reaction of OH⁻ with Ge(OSiH$_{3}$)(SiH$_{3}$)$_{2}$-SiH$_{3}$ in water, breaking the Ge–Si bond (cluster model of native-oxide-covered SiGe), associative pathway, 3 additional explicit waters, etchant concentration 1 mol/L by ωB97M-V/C-PCM//B3LYP-D4 (remark: this method missed its lab check; the change with temperature is unreliable; rough, as its top isn't a saddle; ωB97M-V's barriers for Ge and SiGe are far above those from measured etch rates) → log10 of the Eyring rate per bond in s⁻¹ (80 °C, 1 mol/L of etchant) -2.8
0.25 ML O(fcc)/Ir(111)-(2×2), C atom (in C3H9Si; bonded to 3 H and Si; one of 3 alike) of reacted SiHMe3 (split into C3H9Si (on O) and H (on O)), θ = 0.98 nm⁻² by RPBE ΔSCF on r2SCAN+rVV10 geometries (remark: its lab check passed, but had no case like this; other products may be lower) → core-level C 1s binding energy (from the Fermi level, calibrated to one measured line) 283.62 eV
OH-terminated amorphous Al$_{2}$O$_{3}$ (7.2 OH nm⁻²), MoO2Cl2 adsorbed on a full inhibitor layer of butyltrihydroxysilane (bound by Si(nBu)(OH)3 + OH* → SiC4H11O3* + H2O; 3.6 per nm²), lateral cell area 1.11 nm², under 10 Pa of gas by transition-state theory on ωB97M-V//r2SCAN+rVV10 (remark: not checked against measurements; one patch of a glass that a learned potential made; the slab has a lower form; with estimated vibrations) → log10 of the equilibrium fractional coverage by the intact molecule, ignoring reactions (400 °C) -6.2
second intermediate in the aqueous cleavage of the Si-F bond of Si(OSiH3)2(OH)-F (a cluster model of fluorinated SiO2) by water (helped by HF), 3 further explicit waters, etchant at 1 mol/L, associative path; at this point: adduct by ωB97M-V/SMD//B3LYP-D4 → Si-F Wiberg bond order (bond to the leaving group) 0.48, intrinsic atomic orbital charge on the central Si 1.91 e, intrinsic atomic orbital charge on the leaving F -0.65 e
single hydrogen atom at an oxygen vacancy site in amorphous In-Ga-Zn oxide, cation ratio In:Ga:Zn = 2:1:2, q = +1, d(H–Zn) = 1.69 Å, d(H–In) = 1.95 Å, d$_{min}$(H···O) = 2.68 Å by DFT-r2SCAN (remark: a learned potential made the glass; this method's wavenumbers just missed their lab check) → highest harmonic wavenumber of H 1348 cm-1, Bader charge of H -0.47 e
OH⁻-induced Si–N bond scission at the Si(OH)$_{2}$-NH unit of the silicon nitride model ring Si(OH)$_{2}$NH(SiH$_{2}$NH)$_{2}$ in water, associative pathway, 3 additional explicit waters, etchant concentration 1 mol/L by r2SCAN-D4/SMD//B3LYP-D4 (remark: this method missed its lab check; ωB97M-V's Si-N barriers are far below those from measured etch rates) → Gibbs energy barrier at 25 °C (largest rise from the reactants or any minimum reached first) 49.4 kJ/mol, log10 of the Eyring rate per bond in s⁻¹ (25 °C, 1 mol/L of etchant) 4.1
gas-phase reaction Mo(N(CH3)2)4 + cyclo[CH2SiH2CH2SiH2] → Mo(CH2SiH2CH2SiH2N(CH3)2)(N(CH3)2)3, second reactant: a molecular model of a carbosilane ring of two Si; surface modeled: a low-k organosilicate by PW6B95-D3(BJ)//ωB97X-D3(BJ) (remark: not checked against measurements) → reaction enthalpy at 298 K -58.3 kJ/mol
Zn at the Σ3(111)[1-10] symmetric tilt CTB of fcc Cu, substitutional at Cu site, 1.51 solute atoms/nm² by LAK + Landauer transport (remark: the same calculation in r2SCAN missed its lab check on pure metals' clean boundaries; the solute hardly binds there; the solute's site lies off the boundary plane; may not be converged) → specific resistance added to the clean boundary's -0.0059 fΩ m², specific resistance 0.0197 fΩ m², mean electron reflection probability 2.15 %, Landauer conductance per area 1.091 ×10¹⁵ S/m²
non-crystalline In$_{2}$O$_{3}$, In atom (bonded to 6 O at 2.09 to 2.35 Å) (the lower in coupling of 2 such), pristine structure from quench run 1 by DFT-r2SCAN (remark: such values missed their lab check, which had only other elements; a learned potential made the glass) → quadrupole coupling C_Q of ¹¹⁵In -164 MHz, field-gradient asymmetry η 0.23
bare W(110) versus amorphous SiO2 with 4.1 OH per nm², initial uptake of HfCl4 after the inhibitor trimethoxy(propyl)silane (100 Pa; a layer with a one-molecule gap in each cell wherever it stays), precursor at 10 Pa by transition-state theory on rev-vdW-DF2//r2SCAN+rVV10 (no better than guessing on published processes) (remark: this method missed its lab check on sticking probabilities; first steps on ideal surfaces, not a film's selectivity; one patch of a glass that a learned potential made; the slab has a lower form; this approach missed its lab check on selectivity) → log10 of the uptake rate on W(110) over that on SiO2 (150 °C) 0.1
alpha-quartz SiO2 (space group P3221), interstitial F next to interstitial H, charge -1, spin 1/2, about C1 symmetry, nucleus: O with 2 Si at 1.60 to 1.70 Å, 2.29 Å from the atom with the most spin by DFT-HSE06 (remark: this charge is never the stable one) → isotropic ¹⁷O hyperfine coupling a -31.0 MHz, axial ¹⁷O hyperfine coupling b (A∥ = a + 2b) -8.41 MHz, quadrupole coupling eQVzz/h of ¹⁷O -4.97 MHz, field-gradient asymmetry η 0.36, net spin on the atom (in its Voronoi cell) 0.046 electrons, net s spin on the atom (in its PAW sphere) 0.004 electrons
monoclinic HfO2 (space group P21/c), interstitial Cr by r2SCAN with HSE06 band edges (remark: a lower state may be missing; an unsure finite-size correction; such peaks were too low in GaN) → emission peak if radiative (electron capture at charge +3) 2.12 eV
Sn$_{2}$Y (space group Cmcm, #63), at the r2SCAN equilibrium geometry, lattice constants ordered c < a < b by LAK + Boltzmann transport with a constant mean free path (remark: not checked against measurements) → transverse orbital magnetoresistance Δρ/ρ (averaged over three axes, with field times mean free path at 100 T nm) 1.9 %, transverse orbital magnetoresistance Δρ/ρ (averaged over three axes, with field times mean free path at 1000 T nm) 43 %, longitudinal orbital magnetoresistance Δρ/ρ (averaged over three axes, with field times mean free path at 100 T nm) 1.1 %, longitudinal orbital magnetoresistance Δρ/ρ (averaged over three axes, with field times mean free path at 1000 T nm) 21 %
gas-phase reaction Si2H6 + NH3 → SiH3(NH2) + SiH4 by CCSD(T)//PBE0-D3(BJ) (remark: not checked against measurements) → reaction enthalpy at 298 K -45.3 kJ/mol
substitutional N at the O site in a-InGaZnO with In:Ga:Zn = 1:4:1, O site, first coordination shell in the undefected structure: 3 Ga at 1.80, 1.81, 2.03 Å by DFT-r2SCAN (remark: a learned potential made the glass; not checked against measurements, and a related check on crystals missed; one site in one model; includes a lasting rearrangement of the glass) → transition level above valence band (+1/-1) 1.22 eV
SiH3 adsorbed on Si-terminated MnP-type RhSi(011) (axes b < a < c) by rev-vdW-DF2 (remark: some starts fell apart, so it may be short-lived) → net Bader charge on the adsorbate 0.22 e, work function change on adsorption (one adsorbate per 1.58 nm²) -0.07 eV, highest harmonic wavenumber of the adsorbate 2130 cm-1